First-principles data

CuInP2S6 monolayer (CuInP2S6-type), biaxial strain ε = +4%, uniform polarization switching, fixed cell by DFT-r2SCAN (remark: not checked against measurements) -> switching barrier 274.17 meV per 10-atom cell
CuInP2S6-type monolayer of CuInP2Se6, uniform polarization reversal at fixed lattice by HSE06 on r²SCAN+rVV10 geometries (remark: not checked against measurements; not at this method's own saddle) -> switching barrier 105.75 meV per 10-atom cell